Simulation summary

compound  system  method  remark  average clamped static dielectric constant  static dielectric constant for E ∥ a (long axis), clamped cell  εb at fixed strain (static)  static relative permittivity εr along the polar c-axis at constant strain
polar orthorhombic (Pca21) ZrO2 with Sc on 18.8% of the cation sites and compensating vacancies on 4.69% of the O sites  stress-free, Zr26Sc6O61 SQS supercell, one configuration  r2SCAN+rVV10  a more distorted form of the stress-free polar phase is lower  28.4  21.7  26.7  37.0